DFT results

C11H6AgNO4 in P-1 / r2SCAN+rVV10 / effective mass of electrons: 8.40 m0
Ac2SnAt2 in R-3m / r2SCAN+rVV10 / effective mass of electrons: 0.42 m0